DFT results

Within TASK, interstitial O near the interface of Hf0.5Zr0.5O2/SiO2 on Si(001) (1.9 Å into the amorphous Hf0.5Zr0.5O2 from interface 3, the second interface of SiO2 with Hf0.5Zr0.5O2, bonded to 1 Hf + 1 O + 1 Zr at charge 0, bonded to 1 Hf + 1 Zr at charge -2) (remark: one site in one model; one charge is only metastable; includes a wider rearrangement of the stack; the defect moves or rebonds away from this site; not converged with the cell's size; its depth differs with its charge; the same calculation in HSE06 missed its lab check) is found to have an E(0/-2) − E_V, with E_V of Si of -1.97 eV.

C_Si + H near the Si₄O₅N₂/Si(001) interface (z = 3.5 Å into Si, with z = 0 at interface 1) was studied in HSE06 (remark: one site in one model; this method missed its lab check), where its E(+1/0) − E_V, with E_V of Si equals 0.24 eV and its E(0/-1) − E_V, with E_V of Si equals 1.09 eV.

N on Si's site near the interface of SiO2 on Si(001) (model 2) (8.3 Å into the Si from interface 1) was studied in TASK (remark: one site in one model; the same calculation in HSE06 missed its lab check), where its E(+1/0) − E_V, with E_V of Si equals 0.03 eV and its E(0/-1) − E_V, with E_V of Si equals 0.76 eV.

Within HISS, an N vacancy near the interface of Si2N2O on Si(001) (3.3 Å into the amorphous Si2N2O from interface 1, at a site bonded to 3 Si) (remark: one site in one model; the same calculation in HSE06 missed its lab check) is found to have an E(+1/0) − E_V, with E_V of Si of 0.75 eV and an E(0/-1) − E_V, with E_V of Si of 1.37 eV.

a V_O–2H complex near the HfO₂/Si(001) interface (6.5 Å inside the amorphous HfO₂ layer from interface 1, the top (001) Si face) was studied in r2SCAN (remark: one site in one model; one charge is only metastable; the passivant doesn't stay bonded at the defect; an unsure charge correction; its depth differs with its charge; the same calculation in HSE06 missed its lab check), where its E(+4/+2) − E_V, with E_V of Si equals -0.74 eV and its E(+3/+2) − E_V, with E_V of Si equals -1.79 eV.

Within TASK, near-interface O vacancy in HfSiO₄/Si(001) (2.7 Å inside amorphous HfSiO₄ from interface 1 between HfSiO₄ and the upper (001) surface of Si, site with 2 Hf + 1 Si coordination) (remark: one site in one model; includes a wider rearrangement of the stack; not converged with the cell's size; a lower structure may be missing; the same calculation in HSE06 missed its lab check) is found to have an E(+2/0) − E_V, with E_V of Si of 0.60 eV.

Within HSE06, a Sb atom on the Si dangling-bond site, back-bonded to two Si and one O, near the Al₂O₃/Si(001) interface (0.6 Å into the silicon from its lower (001) interface with Al₂O₃ (interface 2)) (remark: one site in one model; this method missed its lab check) is found to have an E(0/-1) − E_V, with E_V of Si of 0.24 eV and an E(-1/-2) − E_V, with E_V of Si of 1.07 eV.

Within TASK, B on Si's site with added H near the interface of Si3N4 on Si(001) (0.7 Å into the Si from interface 1) (remark: one site in one model; one charge is only metastable; includes a wider rearrangement of the stack; the same calculation in HSE06 missed its lab check) is found to have an E(+2/+1) − E_V, with E_V of Si of -0.17 eV, an E(+2/0) − E_V, with E_V of Si of -0.57 eV, an E(+1/0) − E_V, with E_V of Si of -0.97 eV, an E(0/-1) − E_V, with E_V of Si of 1.43 eV and an E(0/-2) − E_V, with E_V of Si of 1.21 eV.